compound	space group	case	functional	remark	result
Sn4Sc4Mg4PN11	No. 1	intermediate defect pair	DD-r2SCANH	doubtful: the cells may differ in a second way, such as a distortion that only some of them made, so their differences needn't come from the stated change	calculated largest eigenvalue gap in the neighborhood of the Fermi level 3.267 eV; calculated energy gap between occupied and unoccupied states 3.267 eV
Sn2In3PtY3(10-10)	No. 189	13.0 Å thick	r²SCAN	-	work function φ 3.54 eV
In6YCa	No. 123	La_Y, substitution level 1/4	PBEsol	-	electronic density of states near the Fermi level (within about 0.4 eV) 0.474 states/eV per atom
RuPtP	-	(110) film, about 8 Å thick	PBEsol	-	electronic density of states near the Fermi level (within about 0.2 eV) 0.543 states/eV per atom